DFT results

1. A-La$_2$O$_3$, vanadium dopant on a lanthanum site, net spin 0 μB at charge +2 and 1 μB at charge +1: HISS (remark: the host also self-traps holes; such values missed their lab check) E$_{em}$ for hole capture at q = +1 (vertical, if radiative) 1.05 eV, vertical excitation energy from the VBM to the defect level, initial charge state +2 4.08 eV
2. alpha-Al$_2$O$_3$ (space group R$\bar{3}$c), beryllium dopant on an aluminum site ($\mathrm{Be_{Al}}$), net spin 3 μB at charge +2 and 2 μB at charge +1: r²SCAN (remark: the spin is unsure; one charge would lose its carrier to a band; such energies were too low in their lab check) vertical transition energy for radiative electron capture, initial charge state +2 6.73 eV, vertical excitation energy from the VBM to the defect level, initial charge state +2 0.42 eV
3. ordered Hf$_{0.5}$Zr$_{0.5}$O$_2$ (space group Pc), sulfur dopant on an oxygen site ($\mathrm{S_{O}}$), on the O site with 2 Hf + 1 Zr neighbours at a mean 2.11 Å, net spin 0 μB at charge +4 and 1 μB at charge +3, in a metastable form at charge +4: r²SCAN (remark: it has rearranged away from the named sites; one charge is never the lowest (negative U); such energies were too low in their lab check) vertical transition energy for radiative electron capture, initial charge state +4 1.73 eV
4. zinc-blende InP (space group F-43m), interstitial In, net spin 0 μB at charge +3 and 1 μB at charge +2: r²SCAN (remark: such energies were too low in their lab check) vertical transition energy for radiative electron capture, initial charge state +3 0.52 eV, E$_{abs}$ for electron photoemission to the conduction band from q = +2 (vertical) 0.84 eV, E$_{em}$ for hole capture at q = +2 (vertical, if radiative) 0.20 eV, vertical excitation energy from the VBM to the defect level, initial charge state +3 0.51 eV